DFT results

Q: What does rev-vdW-DF2//r²SCAN+rVV10 give for the reaction [C2F3O2]* + Ru(tmm)(CO)3 → [C2F3O2]Ru(tmm)(CO)2* + CO (Ru(tmm)(CO)3 = tricarbonyl(trimethylenemethane)ruthenium) at a full inhibitor layer of CF3COOH (bound by CF3COOH → C2O2F3* + ½ H2; 6.3 per nm²), less one molecule per cell, on clean Ru(0001) surface (slab cell with a surface area of 1.57 nm²) (remark: not checked against measurements; a higher saddle may lie on the way; an unconfirmed saddle)?
A: The apparent activation energy relative to the separated reactants is 2.58 eV and the energy barrier with respect to the adsorbed state is 2.83 eV.

Q: What does r²SCAN on HSE06 geometries give for the complex formed by an aluminum substitutional on silicon and an oxygen interstitial in 4H-SiC (4H, Si(k) site, q = 0, S = 1/2, approx. Cs symmetry)?
A: The total net spin on aluminum atoms is 0.01 electrons, the total net spin on carbon atoms is 0.85 electrons, the total net spin on oxygen atoms is 0.08 electrons and the total net spin on silicon atoms is 0.06 electrons.

Task: estimate the ωB97M-V//ωB97X-D3(BJ) result for the gas-phase dissociative electron attachment e⁻ + GeCpCl3 → GeCl3 + Cp⁻ (remark: not checked against measurements).
Answer: minimum energy thermochemically required for the reaction at 0 K 0.76 eV

Q: What does r²SCAN+rVV10 give for t-phase (P42/nmc) Hf0.5Zr0.5O2 with La and Ge dopants on 12.5% and 6.25% of the cation sites and compensating vacancies on 3.12% of the O sublattice (zero pressure, one Hf13Zr13La4Ge2O62 SQS) (remark: this method missed its lab check; the tetragonal cell is distorted, and is tetragonal only on average; linear only in small fields; the atoms moved further after the cell was relaxed, which leaves some stress)?
A: The average low-frequency dielectric constant at constant strain is 27.3, the smallest principal static relative permittivity, strain-clamped is 23.1, the median principal value of the static relative permittivity tensor, constant strain is 25.4 and the largest principal static dielectric constant at fixed strain is 33.3.

Q: What does r²SCAN+rVV10 give for the reaction Ta-O + HF → Ta-F + H-O of one molecule with one Ta-O bond in amorphous Ta2O5 (at one 1.9 Å bond picked as typical, with the attacked Ta bonded to 6 O, and the leaving O to 3 Ta at angles of 125° and 140° to the bond, before the molecule comes) (remark: a learned potential made the glass)?
A: The Bader atomic charge Q of the attacked tantalum centre is 2.97 e and the Bader charge on the leaving O atom is -1.21 e.

Q: What does r²SCAN+rVV10 give for the reaction SiH2Cl2(g) → SiHCl2* + H* (dissociative adsorption) at the two atoms of one dimer (bare Si and bare Si) on clean Si0.25Ge0.75(001)-2×1 (2.51 nm² cell) (remark: one random arrangement of the alloy)?
A: The ZPE shift of the forward reaction barrier, from the adsorbed state is -0.01 eV, the zero-point vibrational energy (ZPVE) correction to the TS energy, relative to the separated reactants is -0.01 eV, the ZPE shift of the initial-state adsorption energy (before reaction) is 0.00 eV and the zero-point vibrational energy (ZPVE) correction to the reaction energy of the product relative to the separated reactants is 0.02 eV.

Task: estimate the HSE06 ΔSCF on r²SCAN+rVV10 geometries result for a surface Hf atom (bonded to 6 O, and to Cl of the adsorbate; 1.1 Å below the adsorbate-free surface's top heavy atom) beside the adsorbed product of the step O-H* + HfCl4 → O-HfCl3* + HCl on hydroxylated monoclinic HfO2(001), with 7.6 bridging OH per nm² (coverage 0.95 per nm²) (remark: its lab check passed, but had no case like this; its calibration, in a metal, may not carry over; the product may have lower forms; less sure for a transition metal in a compound).
Answer: Hf 4f7/2 core-level binding energy (CLBE, from the surface's pre-adsorption vacuum level, aligned to one measured peak) 21.36 eV

Q: What does rev-vdW-DF2 give for dissociation of adsorbed TaH(CH3)3Cl into Ta(CH3)3Cl* and H* on Al-terminated Al3Ta(110) (remark: this method puts whole depositions too far uphill)?
A: The reaction energy E_rxn, non-interacting separate adsorbates is 0.20 eV.

Task: estimate the HISS result for an O vacancy in amorphous In-Ga-Zn oxide (In:Ga:Zn = 1:4:1) (remark: a learned potential made the glass; not checked against measurements; some of its traps are shallow in r2SCAN, and may ionise in a larger cell).
Answer: spread (1σ) of the +2/0 defect transition level over sites 0.42 eV, site-to-site variation (standard deviation) of the +2/0 level, after any energetically favorable hop at each charge 0.42 eV and σ[ε(+2/0)] over sites, both charges kept on one site 0.40 eV

Task: estimate the ωB97X-D3(BJ) result for the reactant complex of the gas-phase ligand exchange Ru(C2H5)Cp(CO)2 + AlCl3 → Ru(C2H5)Cl(CO)2 + AlCpCl2 (2S+1 = 1).
Answer: r(Ru–C) of the scissile bond 2.23 angstrom, bond order (Mayer) of the Ru–C bond broken on going from reactants to products 2.06, r(Al–Cl) of the scissile bond 2.12 angstrom, bond order (Mayer) of the Al–Cl bond broken on going from reactants to products 1.11, Ru-Cl bond distance (bond that forms during the reaction) 4.48 angstrom and Mayer bond order (MBO) of the Ru–Cl bond created during the reaction 0.00

Q: What does LAK on r²SCAN geometries give for an O atom (bonded to 1 In and 3 Zn at 1.97 to 2.22 Å) in amorphous In-Zn oxide (In:Zn = 1:3) (defect-free, quenched sample 1) (remark: such values missed their lab check; a learned potential made the glass)?
A: The ¹⁷O QCC (C_Q) is 2.41 MHz.

Q: What does PBE0-D3(BJ) give for the gas-phase reaction CoCp2 → CoCp + Cp (remark: not checked against measurements; a ground state's spin is unsure)?
A: The ΔH_diss(298 K) of the bond is 346.0 kJ/mol and the ΔS(298 K, 1 bar) for the reaction is 197 J/(mol K).

Q: What does r²SCAN+rVV10 give for the reaction O-[C3H9Si]* + MoF6 → O-MoF5* + [C3H9Si]F at a full inhibitor layer of (dimethylamino)trimethylsilane (bound by SiMe3(NMe2) + H* → SiC3H9* + C2H7N; 2.8 per nm²) on amorphous SiO2 with 4.1 OH per 100 Å² of surface (slab cell with a surface area of 1.45 nm²) (remark: not checked against measurements; one patch of a glass that a learned potential made; the slab has a lower form)?
A: The apparent activation energy relative to the separated reactants is 1.30 eV, the energy barrier with respect to the adsorbed state is 1.66 eV, the final-state energy with products adsorbed, relative to reactants at infinite separation is -0.53 eV and the reaction energy to the fully separated products, referenced to the separated reactants is -0.23 eV.

Q: What does r²SCAN+rVV10 give for Na (single atom) / free-standing 1L h-BN with one V_B (remark: this method missed its lab check)?
A: The depth of the deepest binding site below the free-atom energy (positive if bound) is 4.15 eV, the energy at the top of the pass-through barrier, relative to the atom far from the sheet is -0.99 eV, the most favorable site energy measured from bulk sodium is -3.02 eV, the transition-state energy for passing through the sheet, relative to bulk Na is 0.14 eV, the energy at the most stable site relative to an adatom on the pristine sheet is -4.01 eV and the energy relative to an adatom on the pristine sheet at the transition state for passing through is -0.85 eV.

Q: What does r²SCAN+rVV10 with PBEsol's Born charges and ε∞ give for Ruddlesden-Popper Sr3Ti2O7 with 2 Ca for Sr in 2 formula units (lowest arrangement found, stress-free, space group Cc, the ideal Ruddlesden-Popper cell's axes a ≤ b, single domain at 0 K and fixed strain) (remark: this method missed its lab check; the cell is polar, so this may be a frozen ferroelectric's response)?
A: The effective dielectric constant along the b axis over a ±1 MV/cm field range is 90.3, the P_ind along b (E = 1 MV/cm, stiffer sense) is 6.57 μC/cm², the energy stored per unit volume in a 1 MV/cm field along the stiffer of the ±b directions is 3.11 J/cm³, the induced dipole moment per unit volume at 1 MV/cm along the dielectrically softer sense of b is 9.24 μC/cm² and the dielectric energy density at 1 MV/cm applied in the more easily polarised sense of the b axis is 4.97 J/cm³.

Task: estimate the LDA on r²SCAN+rVV10 geometries result for an unsupported 6-cation-layer (001) slab cleaved from ferroelectric o-ZrO2 (Pca21) (2 H2O added per 27 Å² cell on each of the two surfaces, polar c axis, (+) and (−) faces those of the as-cut slab) (remark: not checked against measurements).
Answer: relative energy of the parent bulk polymorph, referenced to bulk monoclinic P21/c 40.1 meV per cation

Task: estimate the hybrid DFT (HSE06) result for interstitial H in amorphous In-Ga-Zn oxide (In:Ga:Zn = 1:2:1) (171-atom sample no. 1) (remark: a learned potential made the glass; the activation energy is too high, to judge by measurements).
Answer: percolation barrier for migration, referenced to the deepest site, charge +1 1.36 eV

Q: What does rev-vdW-DF2 give for CH2OH(a) → HCHO(a) + H(a) on the Rh(111) facet (remark: this method missed its lab check)?
A: The ETS − EIS, with the adsorbed reactant as initial state is 0.72 eV.

Task: estimate the r²SCAN+rVV10 result for a pseudomorphic Mo film on Ir(110).
Answer: film strain from lattice misfit, fcc (110) at the same volume per atom as the unstrained state (positive for tension) -3.2 %

Q: What does scalar-relativistic r²SCAN give for an isolated system of one neutral argon atom and one neutral bismuth atom (minimum-energy electronic state among those found)?
A: The HOMO energy at 0.3 Å is -2.88 eV, the HOMO energy at 0.35 Å is -3.44 eV, the HOMO energy at 0.4 Å is -2.98 eV, the HOMO energy at 0.45 Å is -2.01 eV, the HOMO energy at 0.5 Å is -2.85 eV and the HOMO energy at 0.6 Å is -3.28 eV.

Q: What does RPBE give for a single Si adatom on bare CoSi2(111), ending in a Si-Co-Si trilayer (remark: not checked against measurements)?
A: The energy of adsorption from the free atom (negative for stable adsorption) is -4.495 eV.

Q: What does ωB97X-D3(BJ) give for gaseous Ge(O)H2⁺ (doublet, cation of: dihydridooxogermanium) (remark: the ion is at best metastable)?
A: The internuclear separation R(Ge–O) is 1.725 angstrom, the Ge–H distance (center to ligand) is 1.515 angstrom, the angle H-Ge-H is 132 deg and the angle between the Ge–H and Ge–O bonds is 114 deg.

Q: What does scalar-relativistic CCSD(T) give for an isolated system of one neutral aluminum atom and one neutral tellurium atom (most stable electronic state found, E = 0 for the dissociated atoms) (remark: not checked against measurements)?
A: The interatomic potential at 1.2 Å is 51.29 eV, the interatomic potential at 1.3 Å is 34.92 eV, the interatomic potential at 1.4 Å is 23.46 eV, the interatomic potential at 1.5 Å is 15.21 eV, the interatomic potential at 1.6 Å is 9.242 eV and the interatomic potential at 1.8 Å is 1.957 eV.

Task: estimate the harmonic transition-state theory on rev-vdW-DF2 result for the Al(CH3)2Cl* fragmentation step giving Al(CH3)Cl* + CH3* on an Al3Sc(111) slab with an Al/Sc mixed termination (remark: this method missed its lab check on barriers).
Answer: log10 of the forward rate constant in s⁻¹ at 200 °C 7.6, log10 of the forward rate constant in s⁻¹ at 300 °C 8.4, log10 of the forward rate constant in s⁻¹ at 400 °C 9.0, 300 °C reverse rate constant per site at unit coverages, log10(k/s⁻¹) 7.4 and log₁₀ of the surface reaction probability per collision from the gas phase at 300 °C 0.0

Q: What does r²SCAN+rVV10 on r²SCAN geometries give for an extra Mg atom in silicon-rich hydrogenated amorphous silicon nitride (SiN:H) with 13% H (mean over cells' lowest sites) (remark: not checked against measurements; the glass is a bond-switching model)?
A: The (+2/0) level relative to the valence band maximum is 0.80 eV.

Task: estimate the ωB97M-V/C-PCM//B3LYP-D4 result for the cleavage of the Si–Si bond in the Si cluster model SiHF2-SiH3 by aqueous F⁻ (microsolvated by 3 extra waters, 1 mol/L etchant, associative route, not the most favorable path found) (remark: this method missed its lab check).
Answer: maximum Gibbs energy rise from the reactants or any minimum to a later transition state at 25 °C 73.8 kJ/mol

Task: estimate the PBE0-D3(BJ)//ωB97X-D3(BJ) result for gaseous TeF2 (name: tellurium difluoride) (remark: not checked against measurements).
Answer: vertical ionisation energy (VIE) 9.27 eV, adiabatic IP 9.18 eV, vertical electron affinity (VEA) 0.81 eV and vertical detachment energy of the anion 3.06 eV

Q: What does DFT (r2SCAN) give for wurtzite AlN with 33.3% In on the cation sublattice ((0001) film, biaxial strain ε = -3%, one Al32In16N48 quasirandom cell, no domain walls) (remark: not checked against measurements)?
A: The stiffness tensor element c11 is 368 GPa, the stiffness tensor element c12 is 164 GPa, the stiffness tensor element c13 is 111 GPa, the stiffness tensor element c33 is 399 GPa and the stiffness tensor element c44 is 80 GPa.

Q: What does rev-vdW-DF2 give for CH2OH* on Co(0001) (remark: this method missed its lab check)?
A: The formation energy relative to CH4(g), H2O(g) and H2(g) is 1.18 eV.

Q: What does ωB97M-V//ωB97X-D3(BJ) give for the ligand redistribution MoO2Cl2(g) + AlH(CH3)2(g) → MoH(O)2Cl(g) + Al(CH3)2Cl(g)?
A: The Eckart-barrier tunneling enhancement factor at the highest saddle point at 100 °C is 1, the Eckart-barrier tunneling enhancement factor at the highest saddle point at 200 °C is 1, the Eckart-barrier tunneling enhancement factor at the highest saddle point at 300 °C is 1 and the Eckart-barrier tunneling enhancement factor at the highest saddle point at 400 °C is 1.

Q: What does DD-PBE0 on HSE06 geometries give for the complex formed by a zinc-on-gallium antisite and a zinc-on-gallium antisite in monoclinic Ga1 In1 O4 Zn1 (P2/m, monoclinic) (Ga and Zn ordered in rows, charge -1, spin 1/2, about Cs symmetry, nucleus: Zn with 4 O at 1.94 to 2.00 Å, 2.46 Å from the atom with the most spin) (remark: the isotropic part lacks core polarization)?
A: The isotropic hyperfine coupling constant of ⁶⁷Zn is -24.1 MHz and the axial component (A∥ − A_iso)/2 of the ⁶⁷Zn hyperfine tensor is 2.95 MHz.

Q: What does optB88-vdW//rev-vdW-DF2 give for the reaction SiF* + H* → HF* + Si* on Ru/Si-terminated CsCl-type RuSi(110) (remark: the same calculation in rev-vdW-DF2 missed its lab check)?
A: The activation barrier from reactants adsorbed at infinite separation is 2.04 eV.